DFT results

At the HSE06 ΔSCF on r2SCAN geometries level, interstitial oxygen neighboring an arsenic dopant on a silicon site (O$_{i}$–As$_{Si}$) in 4H-SiC (4H polytype, charge -1, on the Si site with 4 C at 1.88 to 1.89 Å, atom: O with 3 Si at 1.73 to 1.74 Å, part of the defect) (remark: such values missed their lab check) shows an O 1s binding energy minus that of oxygen substituting for carbon in charge state +2 of -5.03 eV.
According to r2SCAN, an O atom (bonded to 2 In and 1 Ga; to 3 In and 1 Ga without the defect; 2.34 Å from the defect) at an O vacancy holding two H (charge 0; as two H on metals; the missing O was bonded to 2 In and 1 Ga; nearest metals Ga at 1.8 Å, In at 2.3 Å, Zn at 2.8 Å, In at 2.9 Å and Zn at 3.5 Å) in amorphous InGaZnO$_{4}$ generated with a cooling rate of 270 K/ps (remark: not checked against measurements; a learned potential made the glass; includes a lasting rearrangement of the glass; with the core hole its sign may differ) has an O 1s BE shift (initial state only) vs. mean O BE of the defect-free film of 0.25 eV and a defect-induced initial-state shift in the O 1s binding energy of the same atom of -0.14 eV.
According to r2SCAN + T-matrix and Boltzmann transport, a germanium dopant on an aluminum site (Ge$_{Al}$) in AlSb (defects of charge +1 at 1 × 10²⁰ cm⁻³, no scattering by free electrons or holes) (remark: this method missed its lab check on dopants that give free carriers; the defect's scattering is probably a little low) has a loss of lattice thermal conductivity (LTC) at 300 K of 33 % and an increase in thermal resistivity at 300 K of 7.7 m K/kW.
At the PBEsol level, anatase TiO$_{2}$:Ce (4 Ce_Ti per 8 f.u.) (single stress-free SQS cell, P21, axes as in undistorted anatase, a ≤ b, mechanically clamped monodomain at 0 K) (remark: the same calculation in r2SCAN+rVV10 missed its lab check; the anatase cell is probably only metastable; the anatase cell is partly reconstructed; functionals disagree on how polar it is) shows a Tr(ε$_{static}$)/3 of 27.5, a static dielectric constant ε$_{0}$ in the a direction of 27.0, a static permittivity ε$_{b}$ of 27.0 and a static k value in the c direction of 28.6.
According to transition-state theory on r2SCAN+rVV10 (no better than guessing on published processes), the initial uptake of bis(tert-butylimido)bis(dimethylamido)molybdenum after the inhibitor 3-hexyne (100 Pa; a full layer wherever it stays) on bare molybdenum(110) versus amorphous SiO$_{2}$, OH coverage 4.1 nm⁻² (precursor partial pressure 10 Pa) (remark: this method missed its lab check on sticking probabilities; first steps on ideal surfaces, not a film's selectivity; one patch of a glass that a learned potential made; the slab has a lower form; this approach missed its lab check on selectivity; uptake on Mo(110) is rough; uptake on SiO2 may be too high) has a log10 of the ratio of the uptake rate on Mo(110) to that on SiO$_{2}$ at 150 °C of -48.1, a log10 of the ratio of the uptake rate on Mo(110) to that on SiO$_{2}$ at 250 °C of -41.1 and a log10 of the ratio of the uptake rate on Mo(110) to that on SiO$_{2}$ at 350 °C of -36.3.
According to rev-vdW-DF2, CCHC adsorbed on the Rh (111) facet has a net charge of the adsorbed species by Bader analysis of -0.60 e, a ΔΦ$_{ads}$ at an area of 1.01 nm² per adsorbate of -0.22 eV and a wavenumber of the stiffest harmonic adsorbate mode of 3041 1/cm.
At the r2SCAN+SOC level, tetragonal Mg$_{2}$Ir$_{5}$GeB$_{2}$ (P4/mbm) (relaxed using the r2SCAN functional) shows a G/A (ballistic) across (001) of 0.357 ×10¹⁵ S/m², a G/A (ballistic) across (100) of 0.188 ×10¹⁵ S/m², a G/A (ballistic) across (110) of 0.186 ×10¹⁵ S/m², a G/A (ballistic) across (101) of 0.343 ×10¹⁵ S/m² and a G/A (ballistic) across (111) of 0.333 ×10¹⁵ S/m².
At the CCSD(T)//ωB97X-D3(BJ) level, the gas-phase dissociative electron attachment e⁻ + TiEt → Ti + C2H5⁻ (remark: not checked against measurements; a ground state's spin is unsure) shows a thermochemical threshold E$_{th}$(0 K) of 1.99 eV.
According to transition-state theory on RPBE//r2SCAN+rVV10, the etch step *NH2 + *NH → *N + NH3(g) (NH3 forming from NH2 and a neighbouring NH; once the site has reacted with 3 HF) on bare (10-10) surface of GaN (0.99 nm² surface cell) (remark: not checked against measurements; the initial surface may have a lower form; the products lie above the transition state) has a decadic logarithm of the rate coefficient in s⁻¹ for passage over the barrier at 25 °C of -32.1, a decadic logarithm of the rate coefficient in s⁻¹ for passage over the barrier at 250 °C of -12.3 and a decadic logarithm of the rate coefficient in s⁻¹ for passage over the barrier at 600 °C of -1.7.
According to rev-vdW-DF2, Ti(CH3C(CH3)O) adsorbed on Al-terminated γ-TiAl(110) has a net charge of the adsorbed species by Bader analysis of -0.55 e, a ΔΦ$_{ads}$ at an area of 1.37 nm² per adsorbate of -0.44 eV and a wavenumber of the stiffest harmonic adsorbate mode of 3020 1/cm.
According to r2SCAN-D4//ωB97X-D3(BJ), the EI fragmentation pathway IrI + e⁻ → Ir⁺ + I + 2e⁻ (gas phase) (remark: not checked against measurements; includes a large, rough spin-orbit shift; a ground state's spin is unsure) has a thermochemical threshold E$_{th}$(0 K) of 11.60 eV.
According to HSE06-D3(BJ)//r2SCAN+rVV10, the reaction O-Ta(NMe2)4* + H2O → O-Ta(NMe2)3(OH)* + HNMe2 (co-reactant's ligand exchange; following O-H* + Ta(NMe2)5 → O-Ta(NMe2)4* + HNMe2; the grafted Ta is bonded to one O of the surface) on SiO$_{2}$(101) surface (α-cristobalite) bearing 4.9 OH/nm² as single silanols (1.63 nm² surface cell) (remark: r2SCAN+rVV10 missed its lab check on barriers) has an energy barrier measured from the adsorbed state of 0.44 eV, an apparent activation energy (TS relative to the separated reactants) of -0.24 eV, a reverse barrier from the adsorbed products of 1.08 eV and a max(E$_{j}$ − E$_{i}$) over all states i and later states j of the reaction path, including the desorbed state of 0.93 eV.
According to harmonic transition-state theory on optB88-vdW//rev-vdW-DF2, the decomposition of chemisorbed or physisorbed CH$_{3}$CH(CH$_{3}$)CH$_{3}$ to surface-bound CH$_{3}$CH(CH$_{2}$)CH$_{3}$ and H on Al/Co-terminated CoAl(110) (remark: the same calculation in rev-vdW-DF2 missed its lab check on barriers) has a log10 k$_{fwd}$ (s⁻¹) at 200 °C of 4.9, a log10 k$_{fwd}$ (s⁻¹) at 300 °C of 6.2, a log10 k$_{fwd}$ (s⁻¹) at 400 °C of 7.1, a log10(k$_{rev}$/s⁻¹) at 300 °C, per site at unit coverages of 5.4 and a log10 of the fraction of gas-phase collisions with the surface that lead to reaction at 300 °C of -4.8.
According to RPBE//rev-vdW-DF2, the reaction Ru(MeCp)2(g) + 12 (CH3)2NNH2(g) → Ru(s) + 12 CH3NCH2(g) + 12 HCN(g) + 19 H2(g) (remark: this method missed its lab check, putting depositions too far uphill) has a ΔE$_{rxn}$ (electronic) of 16.97 eV, a reaction free energy at 200 °C with each gas at 1 bar of -9.65 eV, a reaction free energy at 300 °C with each gas at 1 bar of -14.02 eV and a reaction free energy at 400 °C with each gas at 1 bar of -18.46 eV.
According to optB88-vdW//rev-vdW-DF2, the bond scission of adsorbed CF$_{2}$C(O)O that gives CFC(O)O* and F* on iridium (111) (remark: not checked against measurements) has a reaction energy with each species adsorbed separately of -0.09 eV.
At the r2SCAN+rVV10 level, a surface Ru atom (bonded to 6 Al and 4 Ru, and to Cl of the adsorbate; level with the adsorbate-free surface's top heavy atom; one of 4 alike) beside reacted SiMeCl3 (split into CH3Si (on Al and Ru) and 3 × Cl (on Al and Ru)) on bare RuAl(110) (coverage 1.00 per nm²) (remark: other products may be lower) shows a smallest bond length d(Ru–Al) of 2.51 Å, a maximum bond distance r$_{max}$(Ru–Al) of 2.66 Å, a minimum Ru–Ru bond length of 2.82 Å, a longest Ru–Ru bond of 3.14 Å and a substrate–adsorbate bond distance d(Ru–Cl) of 2.49 Å.
At the LAK on r2SCAN geometries level, an O atom (bonded to 3 Ga at 1.83 to 2.11 Å) in amorphous multicomponent oxide with In, Ga and Zn cations in a mole ratio of 1:3:2 (quenched, defect-free, sample ID 3) (remark: such values missed their lab check; a learned potential made the glass) shows an oxygen-17 quadrupolar coupling C_Q of 3.57 MHz.
At the scalar-relativistic r2SCAN level, the He–Ag pair (neutral atoms, isolated) (minimum-energy electronic state among those found) shows a highest occupied one-electron energy level at an internuclear separation of 1.3 Å of -3.99 eV, a highest occupied one-electron energy level at an internuclear separation of 1.4 Å of -4.05 eV, a highest occupied one-electron energy level at an internuclear separation of 1.5 Å of -4.12 eV, a highest occupied one-electron energy level at an internuclear separation of 1.6 Å of -4.19 eV, a highest occupied one-electron energy level at an internuclear separation of 1.8 Å of -4.35 eV and a highest occupied one-electron energy level at an internuclear separation of 2 Å of -4.50 eV.
At the HSE06-D3(BJ)//r2SCAN+rVV10 level, the reaction SnH2* → Sn* + H2(g) (elimination from an adsorbed fragment; the group's H leaves with one of its own H atoms) bridging neighbouring atoms of two dimers in one row (Ge and Ge) on Ge-terminated Si(001)-(2×1), clean apart from the reaction site, with Ge as the top atomic layer (2.36 nm² surface cell) (remark: not checked against measurements; the surface rearranged as it relaxed) shows an energy of desorption of the gaseous product of 0.12 eV.
According to harmonic transition-state theory on r2SCAN+rVV10//rev-vdW-DF2, the dissociation of adsorbed SiH$_{2}$N(C(CH$_{3}$)(NCH(CH$_{3}$)$_{2}$))(CH(CH$_{3}$)$_{2}$) into adsorbed iPr-amd and adsorbed SiH$_{2}$ on Ni/Si-terminated NiSi(111) (iPr-amd: N,N'-diisopropylacetamidinate) (remark: the same calculation in rev-vdW-DF2 missed its lab check on barriers) has a log10 k$_{fwd}$ (s⁻¹) at 200 °C of 5.1, a log10 k$_{fwd}$ (s⁻¹) at 300 °C of 6.3, a log10 k$_{fwd}$ (s⁻¹) at 400 °C of 7.2 and a log10(k$_{rev}$/s⁻¹) at 300 °C, per site at unit coverages of 1.8.
According to rev-vdW-DF2, CNC(CH2)NC* dissociation into CH2CNC* and CN* on the Co/Si-terminated CoSi(100) surface (remark: not checked against measurements) has a reaction energy with each species adsorbed separately of -0.13 eV.
At the r2SCAN+rVV10 with HSE06 band edges level, interstitial platinum (Pt$_{i}$) in InP (remark: a lower state may be missing; such peaks were too low in GaN) shows a luminescence peak if a centre of charge +1 captures an electron radiatively of 0.78 eV.
According to HSE06, a phosphorus dopant on a silicon site (P$_{Si}$) in beta-Si$_{3}$N$_{4}$ (P6$_{3}$/m) (μ$_{tot}$(q = -1) = 0 μB, μ$_{tot}$(q = -2) = 1 μB) (remark: it has rearranged away from the named sites; one charge is never the lowest (negative U); such barriers missed their lab check, and real ones can be far lower) has a ΔE$_{b}$ for electron capture, q = -1 (classical, from potential energy curves along the configuration coordinate) of 0.27 eV.
At the r2SCAN+rVV10//rev-vdW-DF2 level, the decomposition of chemisorbed or physisorbed AlClF to surface-bound AlCl and F on Al/Ni-terminated NiAl(110) (remark: the same calculation in rev-vdW-DF2 missed its lab check) shows an E$_{TS}$ − E$_{IS}$, with the adsorbed reactant as initial state of 0.92 eV.